Calculated properties

When Sc$_5$Te$_4$Se$_4$ (P2/m, monoclinic) is calculated with r2SCAN+rVV10, the density is 4.90 g/cm^3, the decomposition energy ΔE$_d$ (compound minus competing phases) is 108 meV per atom, the cohesive energy per atom is 4.77 eV per atom and the N(E$_F$) is 0.32 per eV per atom. When the (0001) Zr$_9$N$_{10}$ surface (P6$_3$/mmc, hexagonal) is calculated with PBEsol, the surface formation energy is 0.4 J/m2. We ran r2SCAN+D4 on Ge$_2$Te$_3$ (R$\bar{3}$m, rhombohedral) and found that its incompressibility is 32 GPa. When Cs$_2$Rb$_6$K$_6$Si$_4$Te$_3$F$_{24}$ (R$\bar{3}$m, rhombohedral) is calculated with r²SCAN, the decomposition energy ΔE$_d$ (compound minus competing phases) is 14 meV per atom. When CaAl$_2$SiO$_6$ (C2, monoclinic) is calculated with r²SCAN, the density is 3.44 g/cm^3, the decomposition energy ΔE$_d$ (compound minus competing phases) is 21 meV per atom and the cohesive energy per atom is 6.39 eV per atom. As measured, CaAl2SiO6 (Ca-Tschermaks (clinopyroxene), C2/c) has a density of 3.438 g/cm³ (X-ray density). We ran r²SCAN on Li$_4$Zn$_3$S$_5$ (R3m, rhombohedral) and found that its calculated bandgap energy is 2.8 eV. When TbFeSi (P4/nmm) (compare: mixture) is calculated with RPBE against the same mixture, the ΔE$_{RPBE}$ vs. competing-phase mixture is -51 meV per atom. We ran r²SCAN on the (321) surface of Mo5SiAs2 (I4/mcm) and found that its E$_{vac}$ − E$_F$ is 4.6 eV. We ran the study of doping limits (r2SCAN+rVV10, against HSE06's band edges) on Tl$_2$Zn$_3$Mo$_6$O$_{16}$ (R$\bar{3}$m, rhombohedral) and found that its p-type pinning energy relative to the VBM is 1.79 eV and its n-type pinning energy below the CBM is 0.51 eV. We ran r2SCAN+rVV10 on In3GaTe4 (P31m) and found that its net spin moment is 0.0 μ_B/atom. When Sc$_2$GeTe (Cmcm, orthorhombic) is calculated with r²SCAN, the density is 5.40 g/cm^3, the decomposition energy ΔE$_d$ (compound minus competing phases) is 93 meV per atom, the cohesive energy per atom is 4.66 eV per atom and the N(E$_F$) is 0.43 per eV per atom. We ran r²SCAN on Pt$_2$Al (Pnma, orthorhombic) and found that its density is 15.84 g/cm^3, its decomposition energy ΔE$_d$ (compound minus competing phases) is -13 meV per atom, its cohesive energy per atom is 5.88 eV per atom and its N(E$_F$) is 0.36 per eV per atom.